Calculated properties

| crystal | system | method | remark | thermodynamic energy threshold E_thr at 0 K [eV] |
|---|---|---|---|---|
| gas-phase dissociative ionization e⁻ + InMe(OiPr) → In(OiPr)⁺ + CH3 + 2 e⁻ | - | CCSD(T)//ωB97X-D3(BJ) | not checked against measurements | 8.92 |
| electron-induced heterolytic cleavage SiHCl → SiCl⁺ + H⁻ in the gas phase | - | PBE0-D3(BJ)//ωB97X-D3(BJ) | not checked against measurements | 9.81 |
| gas-phase dissociative electron attachment e⁻ + Sc(vinyl)Cl2 → Sc(vinyl)Cl + Cl⁻ | - | ωB97M-V//ωB97X-D3(BJ) | not checked against measurements | 1.64 |
| gas-phase dissociative electron attachment e⁻ + MgEtCl → MgEt + Cl⁻ | - | ωB97M-V//ωB97X-D3(BJ) | not checked against measurements | 1.34 |
| process InF₂Br(g) + e⁻ → InFBr(g) + F⁺(g) + 2e⁻ | - | PBE0-D3(BJ)//ωB97X-D3(BJ) | not checked against measurements | 21.67 |
| gas-phase ion-pair formation e⁻ + RuCp(SiH3)(CO)2 → RuCp(CO)2⁺ + SiH3⁻ + e⁻ | - | PBE0-D3(BJ)//ωB97X-D3(BJ) | not checked against measurements | 8.68 |
| dissociative attachment process e + HCOOH → O⁻ + HOCH in the gas phase | parent molecule: formic acid | ωB97M-V//ωB97X-D3(BJ) | not checked against measurements | 6.04 |
| electron-induced heterolytic cleavage SiF₂(NH₂)₂ → SiF(NH₂)₂⁺ + F⁻ in the gas phase | - | CCSD(T)//ωB97X-D3(BJ) | not checked against measurements | 10.10 |